First-principles data

## Sb4Te3 (R-3m), substitutional phosphorus impurity at the antimony site (site 2 of 4), substituted fraction x = 1/32
LDA results
remark: doubtful: it includes the strain energy of another functional's geometry
energy of substitution: 0.9 eV